Pb₇SnTe₈ (No. 225) / HSE06 / calculated direct gap Eg,dir: 0.775 eV